First-principles data

MnNi5 in C2/m / r2SCAN / rigidity modulus: 94 GPa / modulus of elasticity: 242 GPa
cadmium niobate in Fd-3m, cubic, compare: mixture / PBEsol against the same mixture relaxed again / E(compound) − E(competing-phase mixture) in PBEsol: 14 meV per atom
Mg₃NiGa₃ in C2/m, monoclinic / r2SCAN / net magnetic moment μ: 0.00 μB per atom
Ba₂Y₂O₅ in C2/m, monoclinic, Fe dopant on an Y site (Fe_{Y}) / the study of a defect in HSE06 (with r2SCAN's lattice and size correction) / HSE06 donor ionization energy: 3.66 eV / acceptor transition level of the defect above the valence band maximum (HSE06): 2.57 eV / deepest defect level from the nearest band edge (HSE06): 1.79 eV